Calculated properties

When VGaTe4 (P2/m) is calculated with PBE+D3(BJ), the shortest distance from V to its first shell of neighbours is 2.674 Å and the longest distance from V to its first shell of neighbours is 2.720 Å.
We ran GGA-PBE on V2TiWO8 (P2/m) and found that its shortest distance from V to its first shell of neighbours is 1.904 Å and its longest distance from V to its first shell of neighbours is 2.030 Å.